Li15MnO8 [Pmm2] was studied in r²SCAN, where its volume equals 9.7 Å³/atom. BaSc6In7Te14 [R-3] was studied in r2SCAN+rVV10, where its bulk modulus equals 36 GPa. Within r2SCAN+rVV10, the (105) facet of BaY2O2 [I4/mmm] is found to have a work function of 2.69 eV. Li3Sb4O12 [P-1] was studied in r2SCAN+rVV10 (remark: the magnetic order is undecided), where its largest atomic moment equals 0.41 μB, its magnetisation equals 0.05 T and its lead of parallel spins over the best other order equals 0.0 meV per magnetic atom. PdGaF7 [Cmcm] was studied in r2SCAN+rVV10, where its volume equals 13.3 Å³/atom. LaBiNiGeO6 [R3] was studied in r2SCAN+U, where its volume equals 11.8 Å³/atom. Experimentally, MoSi2 (tetragonal, I4/mmm) has a bulk modulus of 193.5 GPa (sample density 6.041 g/cm3, about 97% dense). β-moly disilicide [P6222] was studied in r2SCAN+rVV10, where its bulk modulus equals 225 GPa. AgMg3Te4 [P-43m] was studied in r²SCAN, where its density equals 4.30 g/cm³, its energy above competing phases equals 104 meV/atom, its cohesive energy equals 2.85 eV/atom and its states at Fermi level equals 1.00 per eV per atom. Within r2SCAN, against HSE06's band edges, the point defect Na(Sr) in Sr2PI [R-3m] is found to have a defect's donor level, below the conduction-band bottom of 2.05 eV, a defect's acceptor level, above the valence-band top of 0.69 eV, a defect's deepest level, from the nearer band edge of 0.69 eV, a peak of the defect's emission of 1.30 eV and a defect's classical barrier to capture of 1.24 eV. Within r2SCAN+rVV10, Cu(N2)(AsF6) [P21/c] is found to have a shear modulus of 8 GPa and a Young's modulus of 21 GPa. Y2PtTe2 [Pnma] was studied in HSE06, where its calculated band gap equals 0.00 eV. Within HSE06, NbMoTe4 [Pmn21] is found to have a calculated band gap of 0.00 eV. Zr2TlO [P-3m1] was studied in r²SCAN, where its magnetic moment equals 0.00 μB/atom. The (010) facet of CuHgBeAlTe4 [P2221] was studied in r2SCAN+rVV10 (remark: may be polar), where its surface energy equals 0.80 J/m2. Within r²SCAN, AcPd3Be2 [P6/mmm] is found to have a bulk modulus of 124 GPa. La5Au2Bi3Sb2 [P-3m1] was studied in r2SCAN+rVV10, where its shear modulus equals 34 GPa and its Young's modulus equals 86 GPa. The (001) facet of Cs4Ni2Te5S [Pm] was studied in HSE06, as a correction to r2SCAN+rVV10, where its ionisation energy by HSE06 equals 3.39 eV and its electron affinity by HSE06 at the most stable face equals 1.91 eV. Within r2SCAN+rVV10, Cs2RbAl2AsSe3 [Pmn21] is found to have a shear modulus of 13 GPa and a Young's modulus of 32 GPa. Within r²SCAN, Sc2Ti2O7 [C2/m] is found to have a formation energy of -3.56 eV/atom. ordered Mg0.2Zn0.8Se [I-4m2] was studied in r2SCAN+rVV10, where its shear modulus equals 26 GPa and its Young's modulus equals 69 GPa. Within r²SCAN, the (0001) facet of SnSb2Te4 [R-3m] is found to have a surface energy of 0.04 J/m2. Within r²SCAN, the (0001) surface of TiSnBO3N [P3] is found to have a surface energy of 0.02 J/m2. V6MoTc2 [C2/m] was studied in r²SCAN, where its density equals 8.12 g/cm³, its energy above competing phases equals -1 meV/atom, its cohesive energy equals 5.43 eV/atom and its states at Fermi level equals 0.59 per eV per atom. GeSiS3 [Pc] was studied in r2SCAN+rVV10, where its volume equals 24.3 Å³/atom.